DFT results

compound & space group & case & theory & remark & result \\
\hline
wurtzite AlN alloyed with Ca and Ti at 8.33% and 8.33% of the cation sites, respectively & - & (0001) film at -2% biaxial strain, one quasi-random Al40Ca4Ti4N48 cell & r2SCAN+rVV10 & - & density 3.396 g/cc; effective polar phonon frequency perpendicular to the c axis 649 cm⁻¹; effective frequency of polar phonons polarized along c 568 cm⁻¹ \\
a-In-Ga-Zn-O (In:Ga:Zn = 1:1:2) containing an H_i defect & - & mean over sites & HSE06 (relaxed in HSE06) & a learned potential made the glass; probably too shallow; leaves out levels buried in the valence band, so may be too shallow & occupied Kohn–Sham level of H with respect to the conduction-band bottom at charge -1 -2.03 eV \\
In-Ga-Zn oxide (amorphous, 2:1:3 metal atomic ratio) & - & Zn atom (bonded to 4 O; 3.60 Å from the defect) at an O vacancy (charge 0; the missing O was bonded to 1 In and 2 Zn; nearest metals In at 1.2 Å, Zn at 2.3 Å, Zn at 2.4 Å, In at 3.0 Å and Zn at 3.1 Å) & HSE06 on r2SCAN geometries & such values missed their lab check; a learned potential made the glass; includes a lasting rearrangement of the glass & ⁶⁷Zn quadrupolar coupling constant C_Q 20.8 MHz \\
the reaction B2* → 2 B* on Ni/Si-terminated NiSi(111) & - & - & rev-vdW-DF2 & the saddle has no imaginary mode on a rigid slab; the barrier may be too low, as DFT didn't follow the whole path & stretched B–B distance of the dissociating bond in the transition state 2.50 Å; net charge on the adsorbate at the saddle point (Bader partitioning) -2.09 e; ΔZPE‡ (forward) -0.02 eV \\
CCC(C)O on Ru(101̄1) & - & - & rev-vdW-DF2 & - & d_min(C–Ru), adsorbate C to surface Ru 2.03 Å; r_max(C–C), adsorbate-internal bonds 1.50 Å; d(C–O) in the adsorbate 1.21 Å \\
wurtzite GaN with Yb on 25% of the cation sites & - & stress-free, one quasi-random Ga36Yb12N48 cell & DFT-LDA & not checked against measurements & c-axis longitudinal acoustic velocity with piezoelectric stiffening 6.12 km/s \\
gas-phase dissociative electron attachment e⁻ + MePO3H2 → CH3PO2OH + H⁻ & - & parent molecule: methylphosphonic acid & PBE0-D3(BJ)//ωB97X-D3(BJ) & not checked against measurements & 0 K thermochemical threshold energy 4.01 eV \\
the gas-phase reaction InCl2(NH2) → InCl2 + NH2 & - & - & PBE0-D3(BJ) & - & reactant In-N distance to the leaving group 2.002 Å; total Mayer-Wiberg bond order to the leaving ligand 0.95; relaxed force constant of the dissociating bond 258 N/m; sum of Bader atomic charges over the leaving ligand in the reactant -0.46 e; electronic dissociation energy to frozen fragments 292 kJ mol⁻¹ \\
the gas-phase dissociative ionization e⁻ + SiHFI → SiHF + I⁺ + 2 e⁻ & - & - & PBE0-D3(BJ)//ωB97X-D3(BJ) & not checked against measurements & 0 K thermochemical threshold energy 12.51 eV \\
dissociative attachment process e + InCl₃(PH₃) → Cl⁻ + InCl₂(PH₃) in the gas phase & - & - & ωB97M-V//ωB97X-D3(BJ) & not checked against measurements & 0 K thermochemical threshold energy 0.35 eV \\
*CHCHCHCHCHCHCCH → *CHCHCHCHCHCHCC + *H over Cu(111) & - & - & rev-vdW-DF2 & this method missed its lab check & energy barrier for the surface reaction from the adsorbed initial state 1.36 eV \\
sapphire (alumina) & - & iron at the aluminum position, charge +2, spin 3/2, about C3 symmetry, nucleus: O with 1 Fe at 1.80 Å and 3 Al at 1.93 to 2.13 Å, 1.8 Å from the atom with the most spin, mean of 3 alike & PBEsol on HSE06 geometries & - & ¹⁷O isotropic hyperfine coupling constant -3.56 MHz; electron–nuclear dipolar coupling constant T for ¹⁷O (A∥ = A_iso + 2T) 5.92 MHz; nuclear quadrupole coupling constant of ¹⁷O -4.26 MHz; net spin within the atom's Voronoi cell 0.164 electrons \\
gallium nitride (GaN) & P6₃mc & ordered alloy formed by replacing 1 out of every 8 N atoms with Si, wurtzite structure, neutral Ga8N7Si cell of symmetry P3m1, in tension along [0001], other stresses relaxed & DFT (PBEsol) & not checked against measurements; earlier instabilities weren't tested & ideal strength in tension (first peak of the true stress vs. strain curve) 21.3 GPa; engineering tensile strain at peak stress 10 %; relative change in theoretical tensile strength σth vs. the pure host -36.6 % \\
individual copper atom adsorbed on the (110) surface of tungsten under an equibiaxial compressive strain of 1.5% & - & - & r2SCAN+rVV10 & - & shortest adatom–W bond length at the global-minimum site 2.50 Å; had at the global-minimum site (zero at the clean surface's outermost atom) 1.92 Å; Bader charge at the most stable site -0.21 e; size of the adatom's Hirshfeld spin moment at its lowest-energy binding site 0.00 μ_B \\
P segregated at the Σ3 (112)[11̄0] symmetric tilt grain boundary in fcc Rh & - & substituting for Rh 1.4 Å from the boundary plane, one solute atom per 0.71 nm² & r2SCAN meta-GGA & this method missed its lab check & E_seg relative to a substitutional site in bulk Rh (negative if bound) -0.75 eV \\
H/Si(001)-(2×1) with ε∥ = +3.0% & - & reaction PH3(g) + H* → PH2* + H2(g) (exchange with a surface group; the two bonds swap partners) at a surface Si atom, 2.51 nm² cell & HSE06-D3(BJ)//r2SCAN+rVV10 & not checked against measurements & energy of adsorption before reaction, with negative values for bound states -0.35 eV; energy of the separated products relative to the separated reactants -0.34 eV; reaction energy ΔE, separated reactants → adsorbed products (before desorption) -0.39 eV; energy cost of desorbing the gaseous product from the surface 0.06 eV \\
Mo(110)-(2×1) with 0.5 ML of O in threefold hollow sites & - & F atom (bonded to 3 Mo of the surface) of reacted SF6 (split into F3S (on O) and 3 × F (on Mo)), coverage 0.89 per nm² & r2SCAN ΔSCF on r2SCAN+rVV10 geometries & not checked against measurements; other products may be lower & F 1s XPS chemical shift referenced to F bonded to S in the free SF₆ molecule after addition of the adsorbate-free surface's work function -5.27 eV; initial-state F 1s chemical shift referenced to S-bonded F in the free SF₆ molecule, after adding the surface's pre-adsorption work function -1.12 eV; final-state contribution to the F 1s core-level shift relative to F bonded to S in gas-phase SF₆, with the work function of the adsorbate-free surface added -4.15 eV \\
IrYGe₂ & Immm & r2SCAN structure, axes a < b < c & r2SCAN + SOC & - & average Fermi velocity 5.01 ×10⁵ m/s \\
m-phase ZrO₂ (P21/c) containing yttrium at 3.12% and niobium at 3.12% of all cations & - & stress-free, one quasi-random Zr30YNbO64 cell & HSE06 hybrid DFT & not checked against measurements & shortest lattice parameter of the pseudocubic cell 5.154 Å; second-longest pseudocubic lattice parameter 5.198 Å; longest pseudocubic lattice parameter 5.328 Å \\
AlCl₃I* dissociation to AlCl₂I* + Cl* on the Al₃Sc(111) surface exposing both Al and Sc & - & - & RPBE//rev-vdW-DF2 & this method puts whole depositions too far uphill & ΔE of reaction with adsorbates at infinite separation -0.59 eV \\
low-density a-InGaZnO₄ containing one V_O, ρ = 5.53 g cm⁻³ & - & 168-atom sample no. 4, Fermi level at the conduction band minimum, against ½O2 & DD-PBE0 & a learned potential made the glass; not checked against measurements; corrected for the glass's own relaxation & ΔEf of the most stable configuration among the sites, q = +2 3.66 eV \\
quartz (silica) & P3₂21 & complex of an oxygen vacancy defect and carbon at the silicon position, charge +1, spin 1/2, about C1 symmetry, nucleus: Si with 3 O at 1.62 Å, with the most spin & HSE06 hybrid DFT & this charge is never the stable one; the isotropic part lacks core polarization & isotropic HFCC of ²⁹Si -1088 MHz; axial spin-dipolar term b of the ²⁹Si A-tensor (A∥ = a_iso + 2b) -56.3 MHz \\
interstitial H in amorphous In-Ga-Zn oxide (In:Ga:Zn = 5:1:6) & - & 162-atom sample no. 6 & r2SCAN meta-GGA & a learned potential made the glass; the activation energy is too high, to judge by measurements & effective long-range hopping barrier with the deepest site as energy zero, charge +1 1.09 eV \\
Hf(NH₂)Cl₄* dissociation into HfCl₄* and NH₂* on the Hf/N-terminated HfN(100) surface & - & - & optB88-vdW//rev-vdW-DF2 & this method puts whole depositions too far uphill; the program warned about an electronic state & ΔE of reaction with adsorbates at infinite separation 0.19 eV \\
In-Ga-Zn oxide (amorphous, 2:1:2 metal atomic ratio) & - & O atom (bonded to 2 In and 1 Zn; 3.93 Å from the defect) at interstitial H (charge -1; as H on metal; nearest metals Zn at 1.5 Å, Zn at 1.9 Å, Zn at 2.3 Å, In at 2.7 Å and Zn at 3.3 Å) & r2SCAN meta-GGA & such values missed their lab check; a learned potential made the glass; usually not the lowest form at this charge; includes a lasting rearrangement of the glass; the sign means little, as η is near 1 & ¹⁷O NMR quadrupolar coupling parameter C_Q 4.52 MHz; electric field gradient asymmetry parameter 0.91 \\
pseudomorphic Ir/Os(0001) & - & - & DFT (PBEsol) & the same calculation in r2SCAN+rVV10 missed its lab check on wetting & energy per atom to add ML 1, referenced to strain-free bulk metal (negative if wetting) -0.35 eV; per-atom energy of added monolayer 2 with the unstrained bulk metal as zero 0.06 eV; per-atom energy of added monolayer 3 with the unstrained bulk metal as zero 0.06 eV; surface energy change Δγ at 1 ML, with the film metal referenced to its bulk -0.86 J m-2; average energy per atom to desorb the whole first monolayer as free atoms 8.72 eV; energy per atom for the first ML to go subsurface, under the outermost substrate layer 0.49 eV \\
self-trapped hole center in the peroxide configuration (q = +2) in amorphous In-Ga-Zn oxide (2:1:1 cation ratio) & - & on atoms within a few Å of an O site at the top of the valence band, originally bonded to Zn at 1.92 Å, Zn at 1.98 Å, Zn at 2.09 Å, In at 2.13 Å, Fermi level at the conduction band minimum, against the perfect film & DD-PBE0 & a learned potential made the glass; not checked against measurements, and a related check on crystals missed; one site in one model & charged-state formation energy (q = +2) 3.78 eV \\
zincite (zinc oxide) & - & tin at the zinc position, charge +2, no free-carrier scattering, 1e20 defects/cm³ & r2SCAN + T-matrix and Boltzmann transport & this method missed its lab check on dopants that give free carriers; the defect's scattering is probably a little low; the change in the bonds probably reaches beyond the atoms calculated & in-plane (⊥ c) lattice thermal conductivity at room temperature 32.5 W/(m K); lattice contribution to the thermal conductivity in the c direction at room temperature 33.0 W/(m K) \\
lone Co adatom at a B-type step edge on the Co(0001) surface & - & - & r2SCAN+rVV10 & - & energy at the lower step edge relative to the terrace -0.645 eV \\
interstitial Co in amorphous HfSiO₄ & - & mean over cells' lowest sites & DD-PBE0 on r2SCAN geometries & not checked against measurements; a learned potential made the glass; an electronic state is unsure; this method may prefer other sites & (1−/0) CTL above the VBM 5.76 eV \\
Pca2_1 ZrO₂ (110) slab in vacuum (7 cation layers) & - & polar axis c, bare & HSE06 on r2SCAN+rVV10 geometries & not checked against measurements; the k-mesh can miss a band edge & ionization energy (IE) on the side with the higher vacuum energy 6.23 eV; ionization energy (IE) on the side with the lower vacuum energy 6.08 eV; electron affinity of the surface with the higher vacuum level 1.58 eV; depth of the conduction band minimum below the lower of the two surface vacuum levels 1.43 eV; computed E_gap (counting any surface states) 4.65 eV \\
the gas-phase reaction Si(nPr)Cl3 + NH3 → SiCl3(NH2) + C3H8 & - & - & CCSD(T)//PBE0-D3(BJ) & not checked against measurements; the barrier from the reactants' complex may be much higher & single-step enthalpy of the transition state relative to separated reactants at 298 K 214.3 kJ mol⁻¹ \\